Within r²SCAN, a C dangling bond (backed by three Si, a C adatom over a second-layer C) with P in place of the C near the interface of SiO2 on the polar faces of 4H-SiC (d = 0.4 Å into a-SiO2 from interface 1, 4H-SiC(0001) Si face / a-SiO2) (remark: one site in one model; one charge is only metastable; the same calculation in HSE06 missed its lab check) is found to have a transition level above valence band of 4H-SiC (0/-1) of 3.09 eV and a transition level above valence band of 4H-SiC (-1/-2) of 3.35 eV.